Calculated properties

Crystal & System & Method & Remark & Reverse barrier height, Eb,rev, from products at infinite separation on the surface [eV] \\
\hline
CNH* dissociation into NH* and C* on Rh(111) with 4.0 preadsorbed C atoms per nm² & 1.01 nm² cell & r2SCAN+rVV10//rev-vdW-DF2 & the same calculation in rev-vdW-DF2 missed its lab check on clean surfaces' barriers; the layer rearranges into a higher form than its reference, and a lower one may exist; the barrier may be too high, as the path starts above the reactants' lowest state; the slab's lower magnetic state isn't used & 1.66 \\
MoF2(ads) → MoF(ads) + F(ads) on Mo(110) at a C precoverage of 10.7 nm⁻² & 1.12 nm² cell & rev-vdW-DF2 & this method missed its lab check on clean surfaces' barriers; the surface itself rearranges; the layer rearranges into a lower form than its reference; the layer has a lower arrangement that the search missed; the layer rearranges into a higher form than its reference, and a lower one may exist; may include a further rebuilding of the surface; the saddle is mainly another motion than the bond's breaking & 0.10 \\
O2* → 2 O* on acac-precovered Ir(111) (3.1 acac/nm²) & 1.61 nm² cell, acac: acetylacetonate & RPBE//rev-vdW-DF2 & the layer rearranges into a lower form than its reference; the layer has a lower arrangement that the search missed; the barrier may be far too high, as the path may not begin at the reactant's lowest pose; counts from the reactant's rearranged layer; the top may be too high, as its layer is in a higher form than the reactant's; the search may have missed a lower arrangement of the layer & 2.18 \\
surface reaction N2H4(ads) + Cl(ads) → NH2NH(ads) + HCl(ads) on Ru(0001) bearing 6.9 preadsorbed Cl per nm² & 1.02 nm² cell & optB88-vdW//rev-vdW-DF2 & the same calculation in rev-vdW-DF2 missed its lab check on clean surfaces' barriers; an adsorbed state may be short-lived; the barrier may be too high, as the path starts above the reactants' lowest state & 0.43 \\